Simulation summary

GGA-PBEsol run on monoclinic CGe₂Si₄Sn (space group Pm) (remark: doubtful: the cell and its end members may not have kept one structure) finished: ΔH_mix relative to Si₄Ge₃Sn (Pm) and Si₄C₃Sn (Pm) = 24.61 meV/atom